Computed values

Calculations on an O atom (bonded to 1 In, 2 Ga and 1 Zn; 2.75 Å from the defect) at interstitial H (charge +1; as a hydroxyl; nearest metals Ga at 2.5 Å, Ga at 2.6 Å, In at 2.6 Å, In at 2.7 Å and In at 2.7 Å) in amorphous InGaZnO4 (cooled at 3 K/ps) with LAK on r2SCAN geometries (remark: such values missed their lab check; a learned potential made the glass) yield a ¹⁷O NMR quadrupolar coupling parameter C_Q of 2.37 MHz.